DFT results

Br2 Cl4 Pd1 Se2 (P-1, no. 2), external pressure of 4 GPa | PET-OMAD-S+D3(BJ) (machine-learned potential) (remark: without LO-TO splitting) | highest phonon wavenumber at q = 0 (without LO–TO splitting) 388 cm^-1